Q: What does PBEsol give for tetragonal FeMnBaP2 (I-4m2, no. 119)?
A: The net magnetic moment is 0.22 μB per atom.

Task: estimate the PBEsol result for rhombohedral Mn5Mg2STe6 (R3m, no. 160) (using the Mg2Zn5STe6 cell parameters).
Answer: net magnetic moment 1.74 μB per atom

Task: estimate the r2SCAN result for tetragonal CoLaBaO4 (I4mm, no. 107).
Answer: net magnetic moment 0.42 μB per atom

Task: estimate the rev-vdW-DF2 result for rhombohedral RuLaSrBaO6 (R3, no. 146) (uniaxial strain ∥ [11-20]: +3%, transverse dimensions constant) (remark: not the ground state).
Answer: net magnetic moment 0.30 μB per atom